1. NaLiBa2Nb4O12 [I4/mmm], at 6 GPa: PBEsol+DMFT largest lasting moment of a d shell in the paramagnet 0.092 μB, largest instantaneous moment of a d shell 1.419 μB, mass enhancement of the quasiparticles 1.143